{"formula": "tetragonal Nd2CuO4", "sg": "I4/mmm, #139", "xc": "DFT (PBEsol)", "net spin moment [μB/atom]": 0.80}
{"formula": "orthorhombic Fe3Co2", "sg": "Fmmm, #69", "xc": "DFT (PBEsol)", "net spin moment [μB/atom]": 2.12}
{"formula": "PdNi", "case": "(100) slab, ≈13-Å-thick layer, film plane {111} in the underlying cubic frame, outermost Pd exchanged for Cu", "xc": "vdW-DF-C09", "net spin moment [μB/atom]": 0.43}
{"formula": "rhombohedral NaCrSSe", "sg": "R3m, #160", "case": "(11-20) face, 7.4 Å thick film", "xc": "DFT (PBE)", "net spin moment [μB/atom]": 0.75}
{"formula": "rhombohedral Ge2RhVTe6", "sg": "R3, #146", "case": "2D slab, layer number N = 1", "xc": "PBE+D3(BJ)", "net spin moment [μB/atom]": 0.21}
{"formula": "NaCl-type ErAs", "case": "(110) face, 4.0 Å thick film", "xc": "DFT (PBEsol)", "remark": "not the ground state", "net spin moment [μB/atom]": 1.47}
{"formula": "RuCoSi2", "sg": "P21", "xc": "DFT (PBEsol)", "net spin moment [μB/atom]": 0.18}
{"formula": "cubic TiFeSb", "sg": "F-43m, #216", "case": "(110) face, 4.2 Å thick film", "xc": "DFT (PBEsol)", "net spin moment [μB/atom]": 0.31}
{"formula": "rhombohedral Co2PtNi2", "sg": "R3m, #160", "xc": "DFT (PBE)", "net spin moment [μB/atom]": 0.98}
{"formula": "L12 PtNi3", "lab value": "saturation moment per atom 0.415 μB (Cu3Au type, 0 K, ordered state)", "xc": "DFT-LDA", "net spin moment [μB/atom]": 0.56}
{"formula": "Ru2PtCoAl2", "sg": "P4mm", "xc": "DFT (r2SCAN)", "net spin moment [μB/atom]": 0.60}
{"formula": "cubic CeB6", "sg": "Pm-3m, #221", "xc": "DFT (r2SCAN)", "net spin moment [μB/atom]": 0.14}